DFT results

Within DFT (r2SCAN), GaAuTh (space group P63mc) is found to have a magnetization M of 0.00 μ_B/atom.
Within DFT (r2SCAN), Ga2ZnAu4Ti (space group P4/mmm) is found to have a magnetization M of 0.00 μ_B/atom.
Within DFT (r2SCAN), Ce3Si5 (space group P-62m) (remark: the magnetic order is undecided) is found to have a magnetization M of 0.38 μ_B/atom.
Within r²SCAN+rVV10, TcBaI6 (space group R-3m) is found to have a magnetization M of 0.00 μ_B/atom.
Bi3CaK2 (space group P63/mmc) was studied in DFT (PBE), where its magnetization M equals 0.00 μ_B/atom.
Within DFT (r2SCAN), Ca2PbCl6 (space group P-6) is found to have a magnetization M of 0.00 μ_B/atom.
Within DFT (r2SCAN), Lu2Be4O (space group P-6m2) is found to have a magnetization M of 0.00 μ_B/atom.
TiB4O8 (space group I41/a) was studied in hybrid DFT (HSE06), where its magnetization M equals 0.00 μ_B/atom.
Within DFT (r2SCAN), TlZn4KSb4 (space group Pmc21) is found to have a magnetization M of 0.00 μ_B/atom.
Within DFT (r2SCAN), NaLa2PS2 (space group P63/mmc) is found to have a magnetization M of 0.00 μ_B/atom.
Y2CaNaF9 (space group P-3) was studied in r²SCAN0, where its magnetization M equals 0.00 μ_B/atom.
YNi2Zn (space group Pmma) was studied in DFT (r2SCAN), where its magnetization M equals 0.00 μ_B/atom.